Ti2Ni4ZnAl (P-3m1) | r²SCAN | DOS within ~0.2 eV of EF 0.758 states/eV per atom | Voigt–Reuss–Hill shear modulus 55.42 GPa | Young's modulus (Voigt–Reuss–Hill average) 149.9 GPa | C11 264.6 GPa | C12 128.4 GPa | C13 116.3 GPa
MgMoF6 (P-31c, No. 163), biaxial ε∥ = -1.6%, (0001) plane | r²SCAN | maximum site-projected spin moment 1.288 μ_B | strain energy Es 1.226 meV atom⁻¹ | mean biaxial stress (tension positive) -0.999 GPa
Ag2CuPS4 (C2) | HSE06 | calculated E_gap 2.41 eV
SrCdGe2As4 (P1, No. 1) | PBEsol | enthalpy of formation -0.25 eV per atom
TiPd2 (I4/mmm, No. 139), +3% uniaxial deformation along [100] | MEAM (force field) | volume 15.1 A^3/atom
Sn5STe4 (Imm2, No. 44) | r²SCAN | volume 31.7 A^3/atom
YBiCu2Te4 (P2/m) | WC (remark: doubtful: it includes the strain energy of another functional's geometry) | enthalpy of formation -0.41 eV per atom
BaCaMn4As4 (Pm, No. 6) | PET-OMat-S (machine-learned potential) | volume 20.3 A^3/atom